Calculated properties

At the BEEF-vdW level, Ti5CuNi2 in P42/mmc (remark: doubtful: it includes the strain energy of another functional's geometry) shows a formation energy of -0.1 eV per atom.